Simulation summary

Q: What does rev-vdW-DF2//r²SCAN+rVV10 give for the reaction TiCl4 → TiCl3* + Cl* (dissociative adsorption) on bare rutile TiO2(110) (1.15 nm² cell) (remark: not checked against measurements; sensitive to the slab's thickness)?
A: The adsorption energy before reaction (negative if bound) is -0.61 eV, the reaction energy (from the separated reactants to the product) is -1.56 eV and the reaction energy (from the separated reactants to the product, at the best site found) is -2.23 eV.

Q: What does B3LYP-D4/C-PCM with 12 explicit outer waters give for aqueous [Mn(C2H3O2)(OH)(H2O)4] (octahedral, sextet, ligand bound by 1 carboxyl O; ligand, in any protonation state: acetate)?
A: The mean bond length from Mn to the ligand's carboxyl O is 2.206 Å, the mean bond length from Mn to hydroxide is 2.118 Å, the mean bond length from Mn to water is 2.256 Å, the number of hydrogen bonds donated to the outer waters is 7 and the number of hydrogen bonds accepted from the outer waters is 7.

Q: What does harmonic transition-state theory on rev-vdW-DF2 give for the reaction AlCl3* → AlCl2* + Cl* on Al-terminated γ-TiAl(110) precovered with 4.4 N(CH3)2 per nm² (slab area 1.37 × 10⁻¹⁴ cm² per cell) (remark: this method missed its lab check on clean surfaces' barriers; the saddle has no imaginary mode on a rigid slab; the layer rearranges into a higher form than its reference, and a lower one may exist; any barrier to entering the layer is left out; may be too fast, as any rise to the separated fragments isn't counted)?
A: The log10 of the reaction probability per collision from the gas (300 °C, if the layer doesn't block it) is -0.4.

Task: estimate the r²SCAN molecular dynamics result for one impact of a neutral 50 eV Ar atom on bare Si0.5Ge0.5(100), with buckled dimers (p(2×2)) (incident at 55° from the normal, on a line that passes 0.66 Å from Si 3.0 Å below the top and 1.91 Å from Si 1.8 Å below the top, slab at 0 K) (remark: one trajectory, not a mean).
Answer: kinetic energy of the atoms that stay (at the run's end, after 608 fs) 8.31 eV, gain in potential energy (at the run's end, after 608 fs) 16.75 eV and energy carried off by the damping that stands for the surrounding solid (at the run's end, after 608 fs) 20.97 eV

Task: estimate the harmonic transition-state theory on r²SCAN+rVV10//rev-vdW-DF2 result for CH2C(CH)N* → CHC(CH)N* + H* on Co/Si-terminated CoSi2(110) (remark: the same calculation in rev-vdW-DF2 missed its lab check on barriers).
Answer: log10 of the forward rate constant in s⁻¹ (200 °C) 7.3, log10 of the forward rate constant in s⁻¹ (300 °C) 8.4, log10 of the forward rate constant in s⁻¹ (400 °C) 9.1 and log10 of the backward rate constant in s⁻¹ (300 °C, per site at unit coverages) 9.8

Q: What does r2SCAN give for Si at the Σ19 (331) symmetric tilt grain boundary about [1-10] in fcc Al (substitutional at Al site, 1.15 solute atoms/nm²)?
A: The shortest Si-Al distance is 2.52 Å and the expansion normal to the boundary, relative to the clean one is -0.03 Å.

Task: estimate the r2SCAN result for O vacancy with added H near the amorphous HfO2/amorphous SiO2 interface (model 2) (d_int = 0.3 Å (in a-HfO2, from interface #1)) (remark: one site in one model; a lower structure may be missing; not checked against measurements).
Answer: passivation reaction energy (negative if exothermic) exchanging atoms with H2 molecules (Fermi level at mid-gap of amorphous HfO2) -0.46 eV

Q: What does rev-vdW-DF2//r²SCAN+rVV10 give for the removal of one surface atom as Ni(g) on (010)-oriented NiSi (Pnma axes, b shortest) with 10.6 sulfur atoms per square nanometer adsorbed on its previously bare surface (periodic surface cell, 1.13 nm² in area) (remark: not checked against measurements; a rebuilt layer, which a real surface needn't reach; an upper bound; the starting surface has a lower form)?
A: The removal energy (at the easiest site found, with any ligands taken from the surface) is 5.72 eV.